Simulation summary

* the reaction NH2NH* → NH2* + NH* on Pt(111): harmonic transition-state theory on RPBE//rev-vdW-DF2 log10 of the forward rate coefficient in s⁻¹ at 200 °C 5.8, log10 of the forward rate coefficient in s⁻¹ at 300 °C 7.3, log10 of the forward rate coefficient in s⁻¹ at 400 °C 8.4, log₁₀(k_−1/s⁻¹), reverse step, per site with θ = 1 for each reacting adsorbate, T = 300 °C 0.4
* aqueous oxidation of the Ge-Si bond of Ge(OH)2-Si on an edge of a ten-atom cage cut from silicon and capped with H, as on a (100) face, with Si elsewhere (a cluster model of SiGe) by H2O2, microsolvated by 3 additional H2O, c(etchant) = 1 mol/L, oxidation in multiple steps: PBE0-D3(BJ)/SMD//B3LYP-D4 (remark: this method missed its lab check) free energy of the pre-reaction complex with respect to the isolated reactants at 25 °C 10.2 kJ mol⁻¹, G(TS1) − ΣG(isolated reactants) at 25 °C (Si–O bond formation and 2 H transfers) 73.0 kJ mol⁻¹, free energy of INT1 (bond still intact) relative to isolated reactants at 25 °C 58.7 kJ mol⁻¹, ΔG(separated reactants → intermediate 2) at 25 °C (bond cleavage with no replacement) 53.4 kJ mol⁻¹, Gibbs energy of the third transition state relative to the separated reactants (Ge-O forms, O-O breaks and 2 H transfers, 25 °C) 79.5 kJ/mol, Gibbs free energy of the product complex relative to the separated reactants at 25 °C -401.0 kJ mol⁻¹
* TS1 for Y–O bond cleavage in Y(OH)2(H2O)-OY(OH)2(H2O) (Y2O3 cluster model) by aqueous HF2⁻, 3 further explicit waters, etchant at 1 mol/L, a path on which the metal first binds the new group; at this point: Y-F forms: ωB97M-V/SMD//B3LYP-D4 IAO atomic charge at the Y centre 1.39 e
* aqueous HO2⁻ etching step that cleaves the Si-O bond of Si(CH3)(OH)2-OSi(OH)3 (low-k organosilicate cluster model) while keeping the O-O bond of HO2⁻, microsolvated by 3 extra waters, 1 mol/L etchant, associative route: ωB97M-V/SMD//B3LYP-D4 (remark: this method missed its lab check; the change with temperature is unreliable) Gibbs free energy barrier at 80 °C (largest rise from the reactants or any preceding minimum) 70.3 kJ mol⁻¹, log₁₀(k_TST/s⁻¹) per bond (80 °C, [etchant] = 1 M) 2.5
* TaN [P-62m], Sn-for-N substitution, chemical potentials bounded by the elemental phases or spontaneous vacancy formation, competing compounds not considered: r²SCAN (remark: not checked against measurements; may not be converged with the cell's size) dissolution energy of Sn from bulk Sn (Ta-rich) 9.06 eV, dissolution energy of Sn from bulk Sn (N-rich) 11.76 eV
* Pd diffusion in bulk Ir: r²SCAN (remark: this method missed its lab check) relative energy of substitutional Pd, referenced to the most stable Pd state there 0.00 eV, energy of the Pd–vacancy complex on Ir sites above the most stable Pd configuration there 1.56 eV
* TS1 for Hf-O cleavage of Hf(OH)3-OHf(OH)3 (HfO2 cluster model) by aqueous F⁻, 6 further explicit waters, etchant at 1 mol/L, a path on which the metal first binds the new group; at this point: Hf-F forms: B3LYP-D4/C-PCM d(Hf–O) for the bond to the leaving group 2.213 Å, magnitude of the imaginary wavenumber 88 cm^-1, forming Hf–F bond distance 2.818 Å, entering group–reaction centre–leaving group angle 62 degrees
* zircon (ZrSiO4), V_O-mediated N_O diffusion, path: the lowest for long-range travel, charge -1: r²SCAN (remark: not checked against measurements) activation barrier for hopping 3.73 eV